compound & space group & method & result \\
\hline
RbAuBr2 & R-3m & r2SCAN + SOC & energy separation of the spin-split valence bands 0.00 meV; valence-band spin-splitting coefficient α 0.00 eV Å; energy separation of the spin-split conduction bands 0.00 meV; coefficient α of the linear-in-k spin splitting in the conduction band 0.00 eV Å \\
monoclinic Pb3(PO4)2 & C2/c & r2SCAN + SOC & energy separation of the spin-split valence bands 0.00 meV; valence-band spin-splitting coefficient α 0.00 eV Å; energy separation of the spin-split conduction bands 0.00 meV; coefficient α of the linear-in-k spin splitting in the conduction band 0.00 eV Å \\
C14H16CdN10O8 & P-1 & r2SCAN + SOC & energy separation of the spin-split valence bands 0.00 meV; valence-band spin-splitting coefficient α 0.00 eV Å; energy separation of the spin-split conduction bands 0.00 meV; coefficient α of the linear-in-k spin splitting in the conduction band 0.00 eV Å \\
Li2SrNiH8 & P-3m1 & r2SCAN + SOC & energy separation of the spin-split valence bands 0.00 meV; valence-band spin-splitting coefficient α 0.00 eV Å; energy separation of the spin-split conduction bands 0.00 meV; coefficient α of the linear-in-k spin splitting in the conduction band 0.00 eV Å \\
Rb2SOF4 & Cmcm & r2SCAN + SOC & energy separation of the spin-split valence bands 0.00 meV; valence-band spin-splitting coefficient α 0.00 eV Å; energy separation of the spin-split conduction bands 0.00 meV; coefficient α of the linear-in-k spin splitting in the conduction band 0.00 eV Å \\
Cs4Cl3F & Cmmm & r2SCAN + SOC & energy separation of the spin-split valence bands 0.00 meV; valence-band spin-splitting coefficient α 0.00 eV Å; energy separation of the spin-split conduction bands 0.00 meV; coefficient α of the linear-in-k spin splitting in the conduction band 0.00 eV Å \\
RbCaBi & P4/nmm & r2SCAN + SOC & energy separation of the spin-split valence bands 0.00 meV; valence-band spin-splitting coefficient α 0.00 eV Å; energy separation of the spin-split conduction bands 0.00 meV; coefficient α of the linear-in-k spin splitting in the conduction band 0.00 eV Å \\
Rb2SnSi3O9 & P6_3/m & r2SCAN + SOC & energy separation of the spin-split valence bands 0.00 meV; valence-band spin-splitting coefficient α 0.00 eV Å; energy separation of the spin-split conduction bands 0.00 meV; coefficient α of the linear-in-k spin splitting in the conduction band 0.00 eV Å \\
RbSb & P2_12_12_1 & r2SCAN + SOC & energy separation of the spin-split valence bands 14 meV; valence-band spin-splitting coefficient α 0.47 eV Å; energy separation of the spin-split conduction bands 17 meV; coefficient α of the linear-in-k spin splitting in the conduction band 0.24 eV Å \\
K2ZnSiO4 & Pca2_1 & r2SCAN + SOC & energy separation of the spin-split valence bands 0.00 meV; energy separation of the spin-split conduction bands 0.00 meV \\
In2S3 (indium sulfide) & R-3 & r2SCAN + SOC & energy separation of the spin-split valence bands 0.00 meV; valence-band spin-splitting coefficient α 0.00 eV Å; energy separation of the spin-split conduction bands 0.00 meV; coefficient α of the linear-in-k spin splitting in the conduction band 0.00 eV Å \\
Ag6BrCl5 & P3m1 & r2SCAN + SOC & energy separation of the spin-split valence bands 0.00 meV; energy separation of the spin-split conduction bands 0.00 meV \\
PbAlAtO6 & P312 & r2SCAN + SOC & energy separation of the spin-split valence bands 5 meV; energy separation of the spin-split conduction bands 2 meV; coefficient α of the linear-in-k spin splitting in the conduction band 0.10 eV Å \\
BiSF & Pnma & r2SCAN + SOC & energy separation of the spin-split valence bands 0.00 meV; valence-band spin-splitting coefficient α 0.00 eV Å; energy separation of the spin-split conduction bands 0.00 meV; coefficient α of the linear-in-k spin splitting in the conduction band 0.00 eV Å \\
BiSeCl (bismuth selenochloride) & Pnma & r2SCAN + SOC & energy separation of the spin-split valence bands 0.00 meV; valence-band spin-splitting coefficient α 0.00 eV Å; energy separation of the spin-split conduction bands 0.00 meV; coefficient α of the linear-in-k spin splitting in the conduction band 0.00 eV Å \\
LiZrCoGe & F-43m & r2SCAN + SOC & energy separation of the spin-split valence bands 0.00 meV; valence-band spin-splitting coefficient α 0.07 eV Å; energy separation of the spin-split conduction bands 0.00 meV \\
Rb2PdCl4 (rubidium tetrachloropalladate) & P4/mmm & r2SCAN + SOC & energy separation of the spin-split valence bands 0.00 meV; valence-band spin-splitting coefficient α 0.00 eV Å; energy separation of the spin-split conduction bands 0.00 meV; coefficient α of the linear-in-k spin splitting in the conduction band 0.00 eV Å \\
K5Tl3O & Cmcm & r2SCAN + SOC & energy separation of the spin-split valence bands 0.00 meV; valence-band spin-splitting coefficient α 0.00 eV Å; energy separation of the spin-split conduction bands 0.00 meV; coefficient α of the linear-in-k spin splitting in the conduction band 0.00 eV Å \\
CuPtPS2 & Cmc2_1 & r2SCAN + SOC & energy separation of the spin-split valence bands 0.00 meV; valence-band spin-splitting coefficient α 0.14 eV Å; energy separation of the spin-split conduction bands 82 meV \\
GePN3 & P2_1 & r2SCAN + SOC & energy separation of the spin-split valence bands 1 meV; energy separation of the spin-split conduction bands 0.00 meV \\
TlGeBrF2 & P21/m & r2SCAN + SOC & energy separation of the spin-split valence bands 0.00 meV; valence-band spin-splitting coefficient α 0.00 eV Å; energy separation of the spin-split conduction bands 0.00 meV; coefficient α of the linear-in-k spin splitting in the conduction band 0.00 eV Å \\
BiCuP2Se6 & R-3 & r2SCAN + SOC & energy separation of the spin-split valence bands 0.00 meV; valence-band spin-splitting coefficient α 0.00 eV Å; energy separation of the spin-split conduction bands 0.00 meV; coefficient α of the linear-in-k spin splitting in the conduction band 0.00 eV Å \\
C13H21Cl2Ir & P-1 & r2SCAN + SOC & energy separation of the spin-split valence bands 0.00 meV; valence-band spin-splitting coefficient α 0.00 eV Å; energy separation of the spin-split conduction bands 0.00 meV; coefficient α of the linear-in-k spin splitting in the conduction band 0.00 eV Å \\
Li2MgHfS4 & I-4m2 & r2SCAN + SOC & energy separation of the spin-split valence bands 13 meV; energy separation of the spin-split conduction bands 0.00 meV \\
Na3ReO5 & P3_121 & r2SCAN + SOC & energy separation of the spin-split valence bands 3 meV; energy separation of the spin-split conduction bands 24 meV; coefficient α of the linear-in-k spin splitting in the conduction band 0.11 eV Å \\
CsBi(SeO4)2 & R-3 & r2SCAN + SOC & energy separation of the spin-split valence bands 0.00 meV; valence-band spin-splitting coefficient α 0.00 eV Å; energy separation of the spin-split conduction bands 0.00 meV; coefficient α of the linear-in-k spin splitting in the conduction band 0.00 eV Å \\
Cd2CP2O6Cl2·5H2O & P-1 & r2SCAN + SOC & energy separation of the spin-split valence bands 0.00 meV; valence-band spin-splitting coefficient α 0.00 eV Å; energy separation of the spin-split conduction bands 0.00 meV; coefficient α of the linear-in-k spin splitting in the conduction band 0.00 eV Å \\
C35H33NO4S & P1 & r2SCAN + SOC & energy separation of the spin-split valence bands 0.00 meV; energy separation of the spin-split conduction bands 0.00 meV \\
AuAsSe & Pca21 & r2SCAN + SOC & energy separation of the spin-split valence bands 45 meV; energy separation of the spin-split conduction bands 31 meV \\
KCa3SbO6 & R-3c & r2SCAN + SOC & energy separation of the spin-split valence bands 0.00 meV; valence-band spin-splitting coefficient α 0.00 eV Å; energy separation of the spin-split conduction bands 0.00 meV; coefficient α of the linear-in-k spin splitting in the conduction band 0.00 eV Å \\
SnGe3O8 & Immm & r2SCAN + SOC & energy separation of the spin-split valence bands 0.00 meV; valence-band spin-splitting coefficient α 0.00 eV Å; energy separation of the spin-split conduction bands 0.00 meV; coefficient α of the linear-in-k spin splitting in the conduction band 0.00 eV Å \\
C10H10F3NO7 & P-1 & r2SCAN + SOC & energy separation of the spin-split valence bands 0.00 meV; valence-band spin-splitting coefficient α 0.00 eV Å; energy separation of the spin-split conduction bands 0.00 meV; coefficient α of the linear-in-k spin splitting in the conduction band 0.00 eV Å \\